Sr2Cu2Ag in Immm; DFT-r2SCAN; 400–700 nm absorption cross section per volume of a sphere in water in the small-particle limit: 33 μm²/μm³; 700–1350 nm absorption cross section per volume of a sphere in water in the small-particle limit: 6.5 μm²/μm³